Simulation summary

Compound & Space group & Case & Functional & Surface energy σ [J/m^2] \\
\hline
Ta2Si & I4/mcm & (100) surface, ending in half a plane of Si over Ta & r2SCAN & 3.1 \\
Sc₂Hf₃N₄ (101̄0) & P3̄m1 & terminated by ScHfN over HfN₂ & r2SCAN & 2.8 \\
C₂₄H₂₆Cd₂N₄O₁₀ (010) & P1̄ & terminated by H (out of HO) over H (out of CH₂O₂), CH (out of CH₂), H (out of CH₂), Cd, CHO₂ (out of CH₂O₂), O (out of HO) and HN & r2SCAN+rVV10 & 0.5 \\
indium monoselenide (001) & I4/mmm & terminated by In over Se & r2SCAN & 0.5 \\